{"formula": "interstitial H near the interface of amorphous Y2O3 on amorphous SiO2", "case": "3.8 Å into the amorphous Y2O3 from interface 1, bonded to 1 O at charge +2, bonded to 3 Y at charge -1", "xc": "TASK", "remark": "one site in one model; its depth differs with its charge; the same calculation in HSE06 missed its lab check", "transition level above valence band of amorphous Y2O3 (+1/-1) [eV]": 2.32}